DFT results

compound & system & functional & outward normal displacement of Ti at t = 6.96 fs [Å] & outward normal displacement of Ti at t = 14.36 fs [Å] & outward normal displacement of Ti at t = 20.84 fs [Å] & outward normal displacement of Ti at t = 29.42 fs [Å] & outward normal displacement of Ti at t = 39.54 fs [Å] & outward normal displacement of Ti at t = 49.66 fs [Å] \\
\hline
initially bare TiN(100), with N replaced by 2 O at 8.4 per nm² & recoil ejection of Ti from the surface, kick along the outward normal to the Ti atom, which has 4 Ti-O bonds to the surface and lies 0.61 Å below the highest atom, 0.71 nm² cell at 0 K, one trajectory after a recoil of 15.6 eV & r2SCAN molecular dynamics & 0.54 & 1.07 & 1.52 & 2.05 & 2.58 & 3.03 \\